First-principles data

Cs$_{2}$WNIBr$_{4}$ (I4mm) | DFT-HSE06 | theoretical band-gap energy 1.54 eV
CuIn$_{2}$PS$_{2}$ (I-4m2) | HSE06 with spin-orbit coupling | difference between the direct and fundamental band gaps (HSE06+SOC) 0.00 eV | HSE06 energy gap without minus with spin-orbit interaction 0.00 eV
AgO<sub>3</sub>Se (C2/m), (001) slab | r2SCAN+rVV10 | E$_{surf}$ 0.18 J/m^2
ScGaTe$_{3}$ (Pnma) | G0W0 with spin-orbit coupling | theoretical band-gap energy 1.48 eV
LiBeSb (P4/nmm) | DFT-r2SCAN | crystallographic density D$_{x}$ 4.21 g/cm^3 | E$_{hull}$ (compound itself excluded from the hull) 58 meV/atom | E$_{coh}$ 2.93 eV/atom
ReTeSeCl$_{4}$ (I-4) | HSE06+D3 | V/N 26.6 Å³ per atom
Cu$_{11}$Hg$_{6}$CdSn$_{5}$BTe$_{24}$ (P1) | HSEsol | V/N 28.9 Å³ per atom
zinc-blende InN, (110) surface | r2SCAN+rVV10 | ionization energy 5.33 eV
Sb$_{2}$S$_{3}$ (R-3m) | r2SCAN+D4 | magnetization M 0.00 μB/atom
Li$_{2}$Zr$_{4}$O$_{3}$ (R-3m) | DFT-r2SCAN | V/N 13.5 Å³ per atom
SrAl$_{3}$Ge (P4/mmm) | DFT-r2SCAN | magnetization M 0.00 μB/atom
MgHgS2 (I-42d) | r2SCAN+rVV10 | V/N 23.9 Å³ per atom